DFT results

Crystal & System & Functional & Remark & Result \\
\hline
MoO2Cl2/Mo(321) & - & r2SCAN+rVV10//rev-vdW-DF2 & the same calculation in rev-vdW-DF2 missed its lab check; some starts fell apart, so it may be short-lived & adsorbate binding energy (negative = attractive) -6.82 eV; reaction energy to form it from solid molybdenum and gaseous HCl, H2O and H2 -7.13 eV \\
zinc blende GaN co-doped with 25% Mg and 25% Hf on the cation sites & stress-free, one quasi-random Ga24Mg12Hf12N48 cell & LDA & not checked against measurements & a 4.614 Å \\
interstitial O at the Σ5 (210)[001] symmetric tilt grain boundary in fcc Cu & one O atom per 0.14 nm² of boundary, pulled along its normal at 0 K with the lateral lattice held, 30-site bicrystal 3.6 Å across at its narrowest with boundaries 12 Å apart, strain counted from the clean bicrystal's length, tension positive & RPBE & a rearranged structure's, as it has already given way in part & normal stress at 6% strain 0.5 GPa; normal stress at 9% strain 4.4 GPa; normal stress at 12% strain 7.3 GPa \\
SiOCH model surface of methylated a-SiO2 (2.8 Si-CH3/nm², 1.4 OH/nm²) & reaction O-H* + HfCl4 → O-HfCl3* + HCl at a full inhibitor layer of butylphosphonic acid (bound by BuPO3H2 + OH* → PC4H10O3* + H2O; 0.7 per nm²), 1.45 nm² cell, gas at 10 Pa & transition-state theory on optB88-vdW//r2SCAN+rVV10 & not checked against measurements; one patch of a glass that a learned potential made; the slab may have a lower form; with estimated vibrations & log10 of the site-normalized net reaction rate in s⁻¹ at 150 °C, with competing channels neglected -7.4; log10 of the site-normalized net reaction rate in s⁻¹ at 250 °C, with competing channels neglected -3.5; log10 of the site-normalized net reaction rate in s⁻¹ at 350 °C, with competing channels neglected -1.1 \\
amorphous HfO2 & reaction Hf-O + NH3 → Hf-NH2 + H-O of one molecule with one Hf-O bond, at one 2.2 Å bond picked as typical, with the attacked Hf bonded to 6 O, and the leaving O to 4 Hf at angles of 99°, 102° and 105° to the bond & rev-vdW-DF2 on r2SCAN+rVV10 geometries & barely checked against measurements; a learned potential made the glass; other bonds change too; probably about 0.2 eV too low, to judge by coupled cluster on molecules; the search is unsure in glasses with a metal; the attacked bond doesn't fully break & energy of the transition state with respect to the separated reactants (free molecule and glass) 2.52 eV \\
w-GaN(0001) capacitor (Au(111) electrodes, shorted, V = 0) & 8 cation planes thick, fcc Au strained to fit the film, abrupt single-domain model & LDA on r2SCAN+rVV10 geometries & the same calculation in HSE06 missed its lab check; in GaN, electron barriers came out too high and hole barriers too low & E_C − E_F at the interface that the polarisation points away from 1.52 eV; n-type Schottky barrier with polarisation pointing towards the interface 0.79 eV; hole injection barrier at the electrode from which the polarization points away 0.48 eV; φ_Bp at the interface where P points from the film into the electrode 1.21 eV \\
a-InGaZnO (In:Ga:Zn = 2:1:1) & O atom (bonded to 2 In and 1 Ga; 1.67 Å from the defect) at interstitial H (charge -1; as a hydroxyl; nearest metals Ga at 2.5 Å, Ga at 2.6 Å, In at 2.7 Å, In at 2.7 Å and In at 2.8 Å) & r2SCAN & such values missed their lab check; a learned potential made the glass; metals trap two of the electrons, and in HSE06 such forms are almost never as stable as charge +1; includes a lasting rearrangement of the glass & C_Q(¹⁷O) 4.39 MHz; EFG asymmetry parameter η 0.37 \\
reaction Ru(chd)(CO)3* → Ru(CO)3* + chd* on Ru/Si-terminated CsCl-type RuSi(110) & chd: 1,3-cyclohexadiene & RPBE//rev-vdW-DF2 & the path may rise further; only an estimate, as no saddle converged; the reactant is unbound in this method, so this means little & energy barrier for the surface reaction from the adsorbed initial state 0.60 eV \\
a-InGaZnO (In:Ga:Zn = 1:3:2) & Ga atom (bonded to 5 O; 3.77 Å from the defect) at an O vacancy holding one H (charge -1; as H on metal; the missing O was bonded to 2 In, 1 Ga and 1 Zn; nearest metals In at 2.0 Å, In at 2.2 Å, Ga at 2.2 Å, Zn at 2.3 Å and Ga at 3.5 Å) & HSE06 on r2SCAN geometries & such values missed their lab check; a learned potential made the glass; metals trap two of the electrons, and in HSE06 such forms are almost never as stable as charge +1 & C_Q(⁷¹Ga) 23.5 MHz \\
ZrF4(-111) in the β phase & reaction ZrCl4* → Zr vacancy + ZrCl4(g) at a top Zr atom (originally bonded to 6 F), 1.80 nm² cell & r2SCAN+rVV10 & not checked against measurements; a state may be metastable & E_des of the etch product 1.53 eV \\
amorphous gallium-zinc oxide (2:1 Ga:Zn) & O atom (bonded to 3 Ga at 1.87 to 1.93 Å) (the lower in coupling of 2 such), defect-free, quenched sample 1 & LAK on r2SCAN geometries & such values missed their lab check; a learned potential made the glass & C_Q(¹⁷O) 5.19 MHz \\
tetragonal PbTiO3(001) thin film (space group P4mm) with silver (001) top and bottom electrodes shorted together & 17 cation planes thick, ending in PbO, fcc Ag strained to fit the film, abrupt single-domain model & PBEsol on r2SCAN+rVV10 geometries & not checked against measurements; the electrode is strained by up to 5.0%; sensitive to the k-mesh; a band edge is near the Fermi level in r2SCAN+rVV10, so carriers may spill into the film & out-of-plane electric field in the film (negative when opposite to the polarization) -4.1 MV/cm \\
reaction Co(iPr-amd)2(g) + AlI3(g) → CoAl(s) + 2 CH3CN(g) + 7/2 C2H4(g) + 2 HCN(g) + 3/2 I2(g) + 3 CH4(g) & iPr-amd: N,N'-diisopropylacetamidinate & ωB97M-V with measured sublimation enthalpies and rev-vdW-DF2's formation energy of the solid & this method missed its lab check & ΔH_rxn(298 K) 7.29 eV \\
amorphous Si:H at 10 at.% H concentration (cell composition H12Si108) & reaction Si-Si + NH3 → Si-NH2 + H-Si of one molecule with one Si-Si bond, at one 2.36 Å bond picked as typical, with the attacked Si bonded to 4 Si, and the leaving Si to 4 Si at angles of 88°, 102° and 111° to the bond & PBE0-D3(BJ) on r2SCAN+rVV10 geometries & a learned potential made the glass; the search may have missed a lower form & calculated Γ-point electronic gap of the cell in the reaction's final state 1.39 eV \\
one H2 molecule on free-standing monolayer 1H-WS2 with two S vacancies, one in each face and as close as they can be & dissociated and chemisorbed & HSE06-D3(BJ) on r2SCAN+rVV10 geometries & one such state, which may not be the lowest & calculated E_LUMO − E_HOMO at Γ (79 sheet atoms per periodic cell) 1.25 eV \\
a-InGaZnO (In:Ga:Zn = 1:4:1) & Ga atom (neighbours O at 1.83, 1.85 and 1.86 Å; H at 1.70 Å; nearest metal Ga at 2.99 Å; 1.7 Å from the defect) at an O vacancy holding one H (charge +1; as H on metal; the missing O was bonded to 1 In and 2 Ga; nearest metals Ga at 1.7 Å, Ga at 1.9 Å, In at 2.2 Å, Ga at 3.4 Å and In at 3.4 Å) & HSE06 ΔSCF on r2SCAN geometries & not checked against measurements; a learned potential made the glass; without the cell's charged background, about 0.2 eV higher per unit of positive charge & Ga 2p core-level binding energy shift relative to the Ga average in the defect-free film 0.72 eV \\